Computed values

With LAK on r2SCAN geometries, we obtain for an O atom (bonded to 4 In; 3.14 Å from the defect) at interstitial H (charge +1; as a hydroxyl; nearest metals Zn at 2.4 Å, In at 2.6 Å, Zn at 2.7 Å, In at 2.7 Å and In at 2.8 Å) in a-In-Zn-O (cation ratio In:Zn = 5:1) (remark: such values missed their lab check; a learned potential made the glass) a quadrupole coupling C_Q of ¹⁷O of 3.18 MHz.

Calculations on SiH2Cl2 on pristine rutile-type GeO2(110) (coverage 0.93 per nm², intact) with r2SCAN+rVV10 (remark: at best metastable, as a reacted form is lower in r2SCAN+rVV10) yield a net Bader charge on the adsorbate of 0.10 e and a vacuum level shift on adsorption of -0.93 eV.

With r2SCAN+rVV10//rev-vdW-DF2, we obtain for the reaction HCHO* → CH2* + O* on Ir(111) precovered with 1.9 (Cp) per nm² (1.61 nm² cell) (remark: the same calculation in rev-vdW-DF2 missed its lab check on clean surfaces' barriers; an adsorbed state may be short-lived; the layer has a lower arrangement that the search missed) a reverse activation barrier from the separately adsorbed products of 1.28 eV.

Calculations on gaseous VS (name: vanadium monosulfide) with binary-encounter-Bethe (BEB) theory on G0W0 levels//ωB97X-D3(BJ) (remark: not checked against measurements) yield a total electron-impact ionization cross section at 8 eV of 0.0205 Å², a total electron-impact ionization cross section at 10 eV of 0.854 Å², a total electron-impact ionization cross section at 12 eV of 2.16 Å², a total electron-impact ionization cross section at 15 eV of 3.81 Å², a total electron-impact ionization cross section at 20 eV of 5.77 Å² and a total electron-impact ionization cross section at 30 eV of 8.07 Å².